At the r2SCAN+rVV10 level, scheelite-type LuVO4(101) surface [I41/a] (9.0 Å film) shows an EA of 3.14 eV.
According to r²SCAN, Mg2ZnS2Se(110) surface [Cmc21] (6.0 Å film) has an EA of 2.97 eV.
According to HISS, K2LiScCl6(100) surface [I4/m] (13.8 Å film) has an EA of 2.75 eV.
According to r²SCAN, AgCuF6(11-20) surface [R-3] (7.9 Å film) has an EA of 8.83 eV.
At the LDA level, CdHg2SeTe2(100) surface [Cmc21] (20.2 Å film) shows an EA of 4.94 eV.
At the WC level, CdCN2(110) surface [I-42d] (3.4 Å film) shows an EA of 2.65 eV.
According to HSEsol, an ultrathin sheet of W3MoS8 [Pm] (2 layers) (remark: doubtful) has an EA of 4.02 eV.
According to r²SCAN, AmCl3(0001) surface [P63/m] (6.2 Å film) has an EA of 6.21 eV.
At the HSE06 level, YAgSe2(11-20) surface [P-3m1] (12.1 Å film) shows an EA of 3.50 eV.
At the optB86b-vdW level, an ultrathin sheet of WSTe shows an EA of 3.88 eV.
At the BEEF-vdW level, the (010) surface of FrSeO2F [P21/m] (16.5 Å film) shows an EA of 2.94 eV.
According to HSE06, a slab model of the (11-20) surface of HgZnS2 (about 8 Å thick (on the ordered crystal's own axes), with Se for the outermost S) has an EA of 3.96 eV.
According to r²SCAN, Cs2SnCl6(10-10) surface [P-3m1] (12.5 Å film) has an EA of 3.27 eV.
At the HSE06 level, CdSn2Te3(100) surface [I4/mmm] (8.8 Å film) (remark: doubtful: this k-mesh is coarse for a metal) shows an EA of 4.11 eV.
At the HSE06+D3 level, an ultrathin sheet of Sb6SSe3Te5 [Cm] (1 layer) (remark: doubtful) shows an EA of 4.31 eV.
At the SCAN+rVV10 level, a slab model of the (100) surface of KLiS (about 13 Å thick, with Cs for the outermost K) shows an EA of 0.83 eV.
According to HSE12s, SrMg2P2O8(10-11) surface [P-3] (7.8 Å film) has an EA of 1.58 eV.
According to MGGAC, In4AlP5(100) surface [I-4m2] (6.1 Å film) has an EA of 4.73 eV.
According to HISS, HgZnTe2(100) surface [Pna21] (3.8 Å film) has an EA of 3.43 eV.
At the HISS level, the (100) surface of Li2GeF6 [P42/mnm] (9.2 Å film) shows an EA of 3.58 eV.
According to r²SCAN, the (010) surface of ZnVO3 [Cmcm] (5.1 Å film) has an EA of 4.42 eV.
According to PBEsol, BaCaZnP2(100) surface [Cmc21] (6.3 Å film) has an EA of 2.91 eV.
At the r²SCAN level, Zn5S2Te3(100) surface [I-4m2] (6.2 Å film) (remark: doubtful: the cells may differ in a second way, such as a distortion that only some of them made, so their differences needn't come from the stated change) shows an EA of 3.53 eV.
At the HSEsol level, Fr2MoOCl5(100) surface [I4mm] (14.5 Å film) shows an EA of 4.19 eV.